{"compound": "NH₂/NH-terminated β-Si₃N₄(0001) with 6.0 NH₂ nm⁻² and 6.0 NH nm⁻²", "system": "surface N atom (bonded to 2 H and Si, and to Ti of the adsorbate; donating an H bond to N; level with the adsorbate-free surface's top heavy atom) beside intact adsorbed Ti(OMe)4, coverage 0.67 × 10¹⁴ cm⁻²", "method": "r2SCAN+rVV10", "bond length N-H [Å]": 1.02, "bond length N-Si [Å]": 1.77, "bond length N-Ti (to the adsorbate) [Å]": 2.27, "hydrogen-bond length from H to its acceptor (donated to N) [Å]": 2.10}
{"compound": "low-cristobalite SiO₂ (101) facet terminated by single silanols at 4.9/nm²", "system": "N atom (in a molecule with no bond to the surface; bonded to H and 2 C; accepting an H bond from O, donating an H bond to O) of intact adsorbed HNEtMe, coverage 0.61 × 10¹⁴ cm⁻²", "method": "r2SCAN+rVV10", "remark": "at best metastable, as a reacted form is lower", "bond length N-H [Å]": 1.02, "bond length N-C [Å]": 1.47, "hydrogen-bond length from H to its acceptor (accepted from O) [Å]": 1.43, "hydrogen-bond length from H to its acceptor (donated to O) [Å]": 2.26, "height above the adsorbate-free surface's top heavy atom [Å]": 1.6}